DFT results

At the r2SCAN+U level, a neutral P vacancy in SrCo2(PO4)2 [#2] (Wyckoff position 2i (0.11, 0.78, 0.69), P-rich limit) shows a formation energy E_f of 12.33 eV.
At the r2SCAN meta-GGA level, a neutral Ge vacancy in Ti2Ge3Si [#20] (8c site (0.24, 0.17, 0.5), under Ge-rich conditions) shows a formation energy E_f of 1.64 eV.
At the r2SCAN meta-GGA level, a neutral Ru vacancy in ruthenium diboride [#59] (Ru-rich limit) shows a formation energy E_f of 3.89 eV.
According to r2SCAN+rVV10, a neutral Te vacancy in Mg3CdTe4 [#215] (Te-rich limit) has a formation energy E_f of 3.50 eV.
At the r2SCAN meta-GGA level, a neutral F vacancy in indium(I) tetrafluoroborate [#62] (4c site (0.19, 0.25, 0.56), under F-rich conditions) shows a formation energy E_f of 6.10 eV.
At the r2SCAN+rVV10 level, a neutral Sb vacancy in wurtzite aluminum antimonide [#186] (Sb-rich limit) shows a formation energy E_f of 3.95 eV.
At the r2SCAN+rVV10 level, a neutral Bi vacancy in bismuthinite (Bi2S3) [Pnma] (site 4c at 0.01 0.25 0.17, Bi-rich) shows a formation energy E_f of 2.99 eV.
At the r2SCAN meta-GGA level, a neutral Zn vacancy in ZnAu2F8 [#14] (Zn-rich limit) shows a formation energy E_f of 8.29 eV.